{"formula": "reaction Rh(hfac)(CO)2(g) + 5/2 chd(g) → Rh(s) + 5/2 C6H6(g) + 2 CF3CHO(g) + 2 CO(g) + CH4(g)", "case": "chd: 1,3-cyclohexadiene, hfac: hexafluoroacetylacetonate", "xc": "r2SCAN+rVV10//rev-vdW-DF2", "remark": "this method missed its lab check, putting depositions too far uphill", "electronic energy of reaction [eV]": 0.75, "reaction Gibbs energy at 200 °C with all gaseous species at partial pressures of 1 bar [eV]": -2.48, "reaction Gibbs energy at 300 °C with all gaseous species at partial pressures of 1 bar [eV]": -3.08, "reaction Gibbs energy at 400 °C with all gaseous species at partial pressures of 1 bar [eV]": -3.68}
{"formula": "amorphous Al2O3 with 7.2 OH per nm²", "case": "reaction [C2H3O2]* + Mo(cht)(CO)3 → [C2H3O2]Mo(cht)(CO)2* + CO (Mo(cht)(CO)3 = tricarbonyl(cycloheptatriene)molybdenum) at a full inhibitor layer of acetic acid (bound by AcOH + OH* → C2H3O2* + H2O; 5.4 per nm²), less one molecule per cell,, 1.11 nm² cell, gas at 10 Pa", "xc": "transition-state theory on optB88-vdW//r2SCAN+rVV10", "remark": "not checked against measurements; from a constrained structure, not a true saddle; one patch of a glass that a learned potential made; the reference layer relaxed to a lower form; the slab has a lower form; with estimated vibrations", "Arrhenius activation energy at 250 °C, relative to the adsorbed state [eV]": 1.77, "log10 of the rate constant from the adsorbed state in s⁻¹ at 250 °C": -5.2, "log10(k_−1/s⁻¹) for the reverse step at 250 °C": 6.0, "log10 of the reaction probability per impingement at T = 250 °C": -14.0}
{"formula": "4H-SiC", "sg": "P63mc", "case": "interstitial Ta, 4H polytype, charge 0, spin 1/2, about C3v symmetry, nucleus: C with 4 Si at 1.87 to 1.89 Å, 5.03 Å from the atom with the most spin, mean of 3 alike", "xc": "DD-PBE0 on HSE06 geometries", "isotropic ¹³C hyperfine coupling constant [MHz]": 12.0, "axial component b of the carbon-13 hyperfine tensor (A∥ = a + 2b) [MHz]": 0.57, "N↑ − N↓ in the atom's Voronoi cell [electrons]": 0.006}
{"formula": "the gas-phase reaction WI3 → WI2 + I", "xc": "a collision-limit estimate on PBE0-D3(BJ) with Lindemann falloff", "remark": "not checked against measurements", "decadic logarithm of the maximum rate coefficient in s⁻¹ at 300 °C in 100 Pa of N2": -13.3}
{"formula": "(100) crystal face of the δ form of ZnCl2", "case": "ligand transfer Cl* + Al(CH3)3 → CH3* + AlCl(CH3)2, which hands CH3 to a top Zn atom (originally bonded to 4 Cl), cell area 1.82 nm²", "xc": "r2SCAN+rVV10", "ZPE correction to Ea (from the adsorbed state) [eV]": 0.05, "zero-point contribution to the energy of the transition state above the separated reactants [eV]": 0.09, "zero-point energy contribution to the adsorption energy prior to reaction [eV]": 0.04, "ZPE correction to the reaction energy (separated reactants → separated products) [eV]": 0.02}
{"formula": "surface reaction SiCl2(ads) → SiCl(ads) + Cl(ads) on C49-TiSi2(021) with Si termination (lattice parameters a < c < b)", "xc": "rev-vdW-DF2", "Si-Cl bond length in the transition state (breaking bond) [Å]": 2.38, "imaginary frequency of the transition state (magnitude, rigid slab) [1/cm]": 35, "net atomic Bader charges summed over the adsorbate in the transition state [e]": -0.50, "zero-point energy correction to the forward activation energy [eV]": -0.02}
{"formula": "C5H11NO2S in water", "case": "singlet, protonated at amine N; ligand, in any protonation state: L-methioninate", "xc": "B3LYP-D4/C-PCM with 12 explicit outer waters", "mean H-bond count with outer waters (solute as donor)": 1.7, "mean number of HOH···solute hydrogen bonds from the outer waters": 4.3}
{"formula": "near-interface Si vacancy in a pseudomorphic Si0.5Ge0.5/Si(001) heterostructure", "case": "3.5 Å deep in Si0.5Ge0.5 from interface 1, site coordinated by 2 Ge and 2 Si", "xc": "hybrid DFT (HSE06)", "remark": "one site in one model; this method missed its lab check", "Fermi level position above the Si0.5Ge0.5 VBM where the stable charge state changes between 0 and -1 [eV]": 0.37, "Ec − E(0/-1), Si0.5Ge0.5 [eV]": 0.37, "E(0/-1) − EV, with EV of Si [eV]": 0.88, "depth of the (0/-1) transition level below the Si conduction band edge [eV]": 0.25, "Fermi level position above the Si0.5Ge0.5 VBM where the stable charge state changes between -1 and -2 [eV]": 0.51, "Ec − E(-1/-2), Si0.5Ge0.5 [eV]": 0.23}